We ran PBEsol on Ag2CdSiSe4 (Pmn21) and found that its hole effective mass (harmonic mean over directions) is 0.302 m₀, its VRH shear modulus G is 15.24 GPa, its Young's modulus (Voigt–Reuss–Hill average) is 41.83 GPa, its highest zone-center phonon frequency of the computed cell is 414.9 cm⁻¹, its Poisson's ratio from the Hill-averaged bulk and shear moduli is 0.373 and its isotropic aggregate VP is 3.659 km s⁻¹.
We ran r2SCAN+D3(BJ) on La2GaSbTe6 (Cm) (remark: doubtful: the gap is so narrow that the bands may be inverted) and found that its hole effective mass (harmonic mean over directions) is 0.610 m₀.
We ran PBEsol on NaLiSe (F-43m) and found that its hole effective mass (harmonic mean over directions) is 0.677 m₀, its VRH shear modulus G is 13.29 GPa, its Young's modulus (Voigt–Reuss–Hill average) is 34.68 GPa, its C11 is 54.46 GPa and its C12 is 17.19 GPa.
When Fr2LaInI6 (Fm-3m) is calculated with r2SCAN, the hole effective mass (harmonic mean over directions) is 0.430 m₀.
When BiYF6 (Fm-3m) is calculated with r2SCAN, the hole effective mass (harmonic mean over directions) is 0.806 m₀.
When TlGa4AlP6 (P3m1) is calculated with PBEsol, the hole effective mass (harmonic mean over directions) is 0.253 m₀, the VRH shear modulus G is 45.23 GPa, the Young's modulus (Voigt–Reuss–Hill average) is 113.9 GPa, the C11 is 146.0 GPa and the C12 is 47.37 GPa.
When BaZrSi2O7 (C2) is calculated with PBEsol (remark: doubtful), the hole effective mass (harmonic mean over directions) is 1.884 m₀.
We ran r2SCAN on BiSc3In2N6 (P3m1) and found that its hole effective mass (harmonic mean over directions) is 0.640 m₀.
We ran r2SCAN on Li2ZnI4 (Cmmm) and found that its hole effective mass (harmonic mean over directions) is 0.730 m₀.
When FrRuF6 (R-3m) is calculated with PBEsol (remark: doubtful), the hole effective mass (harmonic mean over directions) is 8.938 m₀.
We ran r2SCAN on Y2ScCu3O6 (C2/m) (remark: doubtful) and found that its hole effective mass (harmonic mean over directions) is 4.181 m₀.
When Hg2AgAlTe4 (I-42m) is calculated with r2SCAN, the hole effective mass (harmonic mean over directions) is 0.133 m₀, the VRH shear modulus G is 15.56 GPa, the Young's modulus (Voigt–Reuss–Hill average) is 41.67 GPa, the C11 is 56.80 GPa and the C12 is 36.39 GPa.
When Ag2HgSiS2Te2 (Fmm2) is calculated with r2SCAN, the hole effective mass (harmonic mean over directions) is 0.505 m₀.
We ran BEEF-vdW on Al3B2As5 (Imm2) and found that its hole effective mass (harmonic mean over directions) is 0.206 m₀.
When LiSeAsS (Pm) is calculated with r2SCAN (remark: doubtful), the hole effective mass (harmonic mean over directions) is 0.299 m₀.
We ran r2SCAN+D3(BJ) on In4AlP5 (Imm2) and found that its hole effective mass (harmonic mean over directions) is 0.243 m₀.
When ScIn2AlN4 (I-4) is calculated with PBEsol, the hole effective mass (harmonic mean over directions) is 3.524 m₀, the VRH shear modulus G is 58.50 GPa, the Young's modulus (Voigt–Reuss–Hill average) is 155.7 GPa, the C11 is 195.0 GPa and the C12 is 130.5 GPa.
We ran r2SCAN on Ga3AlAsSb3 (Cm) and found that its hole effective mass (harmonic mean over directions) is 0.104 m₀.
We ran r2SCAN on In2Ga5N7 (I-4m2) and found that its hole effective mass (harmonic mean over directions) is 0.308 m₀.
When LaScIn2O6 (R-3) is calculated with r2SCAN+rVV10 (remark: doubtful), the hole effective mass (harmonic mean over directions) is 2.243 m₀.
When Sr2CdO3 (I4/mmm) is calculated with r2SCAN (remark: doubtful), the hole effective mass (harmonic mean over directions) is 1.332 m₀.
We ran MS1 on NiSe6IBr (P1) (remark: doubtful) and found that its hole effective mass (harmonic mean over directions) is 1.813 m₀.
When In2Ga4AlAsSb6 (Cm) is calculated with r2SCAN, the hole effective mass (harmonic mean over directions) is 0.210 m₀, the highest zone-center phonon frequency of the computed cell is 315.2 cm⁻¹ and the energy relative to the composition-weighted average of Ga6AlAsSb6 and In6AlAsSb6 in their Imm2 forms is 6.811 meV/atom.
When Al5P3As2 (Cm) is calculated with LDA, the hole effective mass (harmonic mean over directions) is 0.337 m₀.